First-principles data

Q: What does r²SCAN+rVV10 give for the reaction PH3(g) → PH2* + H* (dissociative adsorption) at two neighbouring top atoms (bare Si and bare Si) on 4H-SiC(0001) with H on all other sites (0.98 nm² cell)?
A: The Bader charge of the reacting P atom at the transition state is 1.30 e and the Bader charge of the reacting H atom at the transition state is -0.38 e.